DFT (r2SCAN) predicts that K<sub>5</sub>Ba<sub>5</sub>Cu<sub>12</sub>Te<sub>20</sub> (P4mm) has a net spin moment of 0.0 μB per atom.

DFT (r2SCAN) predicts that HfBeAs (P6<sub>3</sub>/mmc) has a net spin moment of 0.0 μB per atom.

r2SCAN+rVV10 predicts that Na<sub>2</sub>WO<sub>4</sub> (C2/c) has a net spin moment of 0.0 μB per atom.

DFT-PBEsol gives Ca<sub>4</sub>Pt<sub>3</sub> (P4/mmm) a net spin moment of 0.0 μB per atom.

r2SCAN+rVV10 gives Cs<sub>4</sub>Br<sub>9</sub>Cl<sub>3</sub> (R3m) a net spin moment of 0.0 μB per atom.

optB86b-vdW predicts that Li2PdPt (R-3m) has a net spin moment of 0.0 μB per atom.

DFT-PBEsol gives Sr3RhSi (P4/nmm) a net spin moment of 0.0 μB per atom.

DFT (r2SCAN) gives SrPd<sub>3</sub>In<sub>2</sub> (P6mm) a net spin moment of 0.0 μB per atom.

DFT-PBEsol predicts that Mg<sub>2</sub>TlGa (Fm-3m) has a net spin moment of 0.0 μB per atom.

DFT (r2SCAN) predicts that NaPb<sub>4</sub>CuTe<sub>5</sub> (I-4) has a net spin moment of 0.0 μB per atom.

r2SCAN+rVV10 gives CaMgNiH4 (P213) a net spin moment of 0.0 μB per atom.

DFT (r2SCAN) gives ZrNi<sub>4</sub>P<sub>2</sub> (P4<sub>2</sub>/mnm) a net spin moment of 0.0 μB per atom.

r2SCAN+rVV10 predicts that BiSeI (P2/m) has a net spin moment of 0.0 μB per atom.

DFT (r2SCAN) predicts that MgAg7 (I4/mmm) has a net spin moment of 0.0 μB per atom.

DFT (r2SCAN) predicts that W<sub>3</sub>OsB<sub>2</sub> (Fmm2) has a net spin moment of 0.0 μB per atom.

DFT (r2SCAN) gives K<sub>2</sub>VO<sub>2</sub>(BO<sub>3</sub>) (Pm) a net spin moment of 0.0 μB per atom.

DFT (r2SCAN) predicts that NaTmTl<sub>4</sub>Pb<sub>2</sub> (I4/mmm) (remark: 4f moments left out) has a net spin moment of 0.0 μB per atom.

DFT (r2SCAN) gives LaLu2Ag (P4/mmm) a net spin moment of 0.0 μB per atom.

DFT (r2SCAN) predicts that NaRh<sub>3</sub>B<sub>2</sub> (P6/mmm) has a net spin moment of 0.0 μB per atom.

r2SCAN+rVV10 predicts that NiCr<sub>2</sub>Se<sub>2</sub>S<sub>2</sub> (C2/m) has a net spin moment of 0.0 μB per atom.

DFT (r2SCAN) gives PdAsSe (P213) a net spin moment of 0.0 μB per atom.

r2SCAN+rVV10 predicts that Cu<sub>2</sub>CrSnS<sub>4</sub> (I-42m) has a net spin moment of 0.0 μB per atom.

DFT (r2SCAN) predicts that ScAl3O3N2 (P63mc) has a net spin moment of 0.0 μB per atom.

r2SCAN+rVV10 gives cubic CdF<sub>2</sub> a net spin moment of 0.0 μB per atom.